When ZrW3S8 (space group P-6m2, hexagonal) (constrained to the W3VS8 lattice) is calculated with rev-vdW-DF2, the density of states within about 0.4 eV of the Fermi energy is 0.156 states/eV per atom. We ran revTPSS on Ni7PtSi8 (space group Cm, monoclinic) and found that its density of states within about 0.4 eV of the Fermi energy is 0.290 states/eV per atom. When Ir8HfMg3 (space group P3m1, trigonal) (constrained to the Mg3HfCo8 lattice) is calculated with vdW-DF, the density of states within about 0.4 eV of the Fermi energy is 0.433 states/eV per atom. We ran DFT-PBEsol on Mn5Ir (space group Cmmm) and found that its density of states within about 0.4 eV of the Fermi energy is 1.094 states/eV per atom, its isotropic shear modulus μ (Hill approximation) is 139.7 GPa, its VRH Young's modulus is 337.9 GPa, its max. atomic spin moment ms is 2.264 μB, its Poisson's ratio from the Hill-averaged bulk and shear moduli is 0.209 and its longitudinal wave velocity of the polycrystalline aggregate is 5.808 km/s.